First-principles data

Compound	System	Method	Remark	Binding energy (positive if bound) relative to interstitial H 7.0 Å into the 4H-SiC (Fermi level at the VBM of 4H-SiC) [eV]	Binding energy (positive if bound) relative to interstitial H 7.0 Å into the 4H-SiC (Fermi level at mid-gap of 4H-SiC) [eV]	Binding energy (positive if bound) relative to interstitial H 7.0 Å into the 4H-SiC (Fermi level at the CBM of 4H-SiC) [eV]
Si dangling bond with three C neighbors and an added H atom near the polar 4H-SiC/SiO2 interface	at a depth of 0.8 Å in 4H-SiC, measured from interface 1 between its Si face (0001) and SiO2	r²SCAN	one site in one model; a lower structure may be missing; the same calculation in HSE06 missed its lab check	1.03	3.60	2.48